Computed values

[scalar-relativistic r²SCAN] neutral Be atom interacting with a neutral Bi atom in vacuum, best candidate found for the electronic ground state: highest occupied molecular orbital (HOMO) energy at r = 1.6 Å = -5.42 eV, highest occupied molecular orbital (HOMO) energy at r = 1.8 Å = -5.02 eV, highest occupied molecular orbital (HOMO) energy at r = 2 Å = -4.72 eV, highest occupied molecular orbital (HOMO) energy at r = 2.2 Å = -4.38 eV
[scalar-relativistic r²SCAN] neutral Kr atom interacting with a neutral Lu atom in vacuum, best candidate found for the electronic ground state: highest occupied molecular orbital (HOMO) energy at r = 2.4 Å = -2.33 eV, highest occupied molecular orbital (HOMO) energy at r = 2.6 Å = -2.32 eV, highest occupied molecular orbital (HOMO) energy at r = 2.8 Å = -2.40 eV, highest occupied molecular orbital (HOMO) energy at r = 3 Å = -2.46 eV, highest occupied molecular orbital (HOMO) energy at r = 3.25 Å = -2.51 eV, highest occupied molecular orbital (HOMO) energy at r = 3.5 Å = -2.54 eV
[scalar-relativistic r²SCAN] an isolated pair of neutral He and W atoms, lowest electronic state found: highest occupied molecular orbital (HOMO) energy at r = 0.35 Å = -5.25 eV, highest occupied molecular orbital (HOMO) energy at r = 0.4 Å = -5.26 eV, highest occupied molecular orbital (HOMO) energy at r = 0.45 Å = -5.28 eV, highest occupied molecular orbital (HOMO) energy at r = 0.5 Å = -5.28 eV, highest occupied molecular orbital (HOMO) energy at r = 0.6 Å = -5.28 eV, highest occupied molecular orbital (HOMO) energy at r = 0.7 Å = -5.07 eV
[scalar-relativistic r²SCAN] neutral Ne atom interacting with a neutral Sr atom in vacuum, best candidate found for the electronic ground state: highest occupied molecular orbital (HOMO) energy at r = 0.2 Å = -4.38 eV, highest occupied molecular orbital (HOMO) energy at r = 0.25 Å = -3.62 eV, highest occupied molecular orbital (HOMO) energy at r = 0.3 Å = -4.73 eV, highest occupied molecular orbital (HOMO) energy at r = 0.35 Å = -5.07 eV, highest occupied molecular orbital (HOMO) energy at r = 0.4 Å = -4.75 eV, highest occupied molecular orbital (HOMO) energy at r = 0.45 Å = -4.49 eV
[scalar-relativistic r²SCAN] neutral He atom interacting with a neutral N atom in vacuum, best candidate found for the electronic ground state: highest occupied molecular orbital (HOMO) energy at r = 0.25 Å = -8.70 eV, highest occupied molecular orbital (HOMO) energy at r = 0.3 Å = -8.50 eV, highest occupied molecular orbital (HOMO) energy at r = 0.35 Å = -8.31 eV, highest occupied molecular orbital (HOMO) energy at r = 0.4 Å = -8.12 eV, highest occupied molecular orbital (HOMO) energy at r = 0.45 Å = -7.93 eV, highest occupied molecular orbital (HOMO) energy at r = 0.5 Å = -7.73 eV
[scalar-relativistic r²SCAN] neutral Fe atom interacting with a neutral Pb atom in vacuum, best candidate found for the electronic ground state: highest occupied molecular orbital (HOMO) energy at r = 2.4 Å = -4.36 eV
[scalar-relativistic r²SCAN] an isolated pair of neutral Pd and Cd atoms, lowest electronic state found: highest occupied molecular orbital (HOMO) energy at r = 1.4 Å = -4.14 eV, highest occupied molecular orbital (HOMO) energy at r = 1.5 Å = -4.15 eV, highest occupied molecular orbital (HOMO) energy at r = 1.6 Å = -4.33 eV, highest occupied molecular orbital (HOMO) energy at r = 1.8 Å = -4.65 eV, highest occupied molecular orbital (HOMO) energy at r = 2 Å = -4.69 eV, highest occupied molecular orbital (HOMO) energy at r = 2.2 Å = -4.61 eV
[scalar-relativistic r²SCAN] neutral N atom interacting with a neutral Zr atom in vacuum, best candidate found for the electronic ground state: highest occupied molecular orbital (HOMO) energy at r = 0.15 Å = -4.87 eV, highest occupied molecular orbital (HOMO) energy at r = 0.2 Å = -4.91 eV, highest occupied molecular orbital (HOMO) energy at r = 0.25 Å = -4.63 eV, highest occupied molecular orbital (HOMO) energy at r = 0.3 Å = -5.05 eV, highest occupied molecular orbital (HOMO) energy at r = 0.35 Å = -4.77 eV, highest occupied molecular orbital (HOMO) energy at r = 0.4 Å = -4.34 eV